Calculated properties

K$_{3}$GdAs$_{2}$S$_{8}$ in C2/c by r2SCAN+rVV10 -> second-order elastic constant C$_{46}$ 0.3 GPa
Na2H2Se in C2/c by DFT-r2SCAN -> conduction-band effective mass 0.41 mₑ